Computed values

Within PET-OMat-S (machine-learned potential), a sheet of Sn₃V₂O₈ (ε_biax = +3.6% in plane) is found to have a strain energy E_s of 5.246 meV atom⁻¹ and an average in-plane stress (tensile positive) of 0.798 N/m.
Mg10GeBi (space group C2) (at 1.5 GPa) was studied in PBE+D3(BJ), where its theoretical electronic band gap equals 0.00 eV.
Within DFT (PBEsol), alpha-NaH₂N (space group Fddd) (+1.5% [001] uniaxial strain) is found to have a static dielectric constant ε_0 of 5.5.
Within RPBE+D3, a sheet of NaBiCl4 is found to have a hole effective mass (harmonic mean over directions) of 2.412 m₀.
RhCo₂Ni (space group Pmm2) (+2.4% uniaxial deformation along [010], cell otherwise fixed) was studied in DFT (PBE), where its mean density of states in a window of roughly ±0.2 eV centred on E_F equals 1.058 states/eV per atom, its spin polarisation of the electronic states near the Fermi level equals -47.44 %, its max. atomic spin moment m_s equals 1.867 Bohr magnetons, its strain energy E_s equals 7.431 meV atom⁻¹ and its uniaxial stress (+ tensile, − compressive) equals 8.406 GPa.
AgInPCl (space group P3m1) ((101̄0) biaxial strain, ε = +4.5%) was studied in DFT (PBE), where its strain energy E_s equals 16.94 meV atom⁻¹ and its avg. in-plane stress (+ = tension) equals 1.325 GPa.
CsCoCrF₇ (space group Cmcm) was studied in PBE+U, where its net magnetic moment μ equals 0.00 μB/atom.
ZrSnSSe₃ (space group P3m1) ((0001) biaxial strain, ε = +2.4%) was studied in SevenNet-l3i5+D3(BJ) (machine-learned potential), where its average volume per atom equals 25.3 Å^3/atom.
Within GFN1-xTB (tight binding), SiGe (space group P3m1) ([11̄00]–[0001] shear strain: +0.75%) is found to have a hole effective mass (harmonic mean over directions) of 0.184 m₀, a strain energy E_s of 0.146 meV atom⁻¹ and a σ_shear of 0.241 GPa.
Pb4SnS2Te3 (space group C2/m) was studied in r2SCAN meta-GGA (remark: doubtful: the gap is so narrow that the bands may be inverted), where its hole effective mass (harmonic mean over directions) equals 0.094 m₀.
NaAuC₂N₂ (space group R3̄) (P = 5 GPa) was studied in r2SCAN+rVV10 (remark: doubtful), where its hole effective mass (harmonic mean over directions) equals 0.160 m₀.
Within SCAN, GaAlN₂ (space group P4/mmm) ((001) biaxial strain, ε = -1.6%) is found to have a strain energy E_s of 7.443 meV atom⁻¹ and an avg. in-plane stress (+ = tension) of -8.707 GPa.
Within AM05, a sheet of VSe₂ is found to have a WF of 5.02 eV.
Within DFT (PBEsol), HfZrO₄ (space group Pc) ((001) biaxial strain, ε = -1%) is found to have a d_max from O to its first coordination shell of 2.227 Å and an out-of-plane strain normal to (001) of 0.722 %.
WMoS₄ (space group R3m) ((0001) biaxial strain, ε = -2.4%) was studied in MACE-MPA-0+D3(BJ) (machine-learned potential), where its strain energy E_s equals 24.43 meV atom⁻¹ and its avg. in-plane stress (+ = tension) equals -9.791 GPa.
GeSi₅C₆ (space group P3m1) (at the lattice parameters of SnSi₅C₆) was studied in DFT (PBE), where its theoretical electronic band gap equals 1.80 eV.
Ca₂SnGeF₈ (space group P4mm) (P = 2 GPa) was studied in rVV10, where its average volume per atom equals 13.6 Å^3/atom.
Within PET-OMat-S (machine-learned potential), Zr5TiN6 (space group C2/m) is found to have an average volume per atom of 11.8 Å^3/atom.
Mn₂SSe (space group P3m1) ((101̄0) biaxial strain, ε = +1.6%) was studied in DFT (PBEsol) (remark: not the ground state), where its c-axis lattice parameter equals 6.642 Å, its ρ_calc equals 3.952 g/cm3, its mean distance to the closest neighbouring atom equals 2.436 Å, its shortest center-to-vertex distance in the Mn coordination polyhedron equals 2.406 Å, its d_max from Mn to its first coordination shell equals 2.555 Å and its out-of-plane strain normal to (101̄0) equals -1.881 %.
Within PET-OMAD-S (machine-learned potential), MgZn₂Te₃ (space group Imm2) is found to have an average volume per atom of 29.7 Å^3/atom.
Within SevenNet-0 (machine-learned potential), MgCdSn₂O₆ (space group R3) is found to have an average volume per atom of 12.6 Å^3/atom.
Within DFT-LDA, CrCoAs (space group P4/nmm) is found to have an average volume per atom of 12.0 Å^3/atom.
Pb₂BiTaO₆ (space group Fm3̄m) was studied in DFT (PBE), where its average volume per atom equals 15.9 Å^3/atom.
Within DFT (PBE), ZrTiPd₂Sn₂ (space group P4̄m2) (P = 4 GPa) is found to have an average volume per atom of 20.3 Å^3/atom.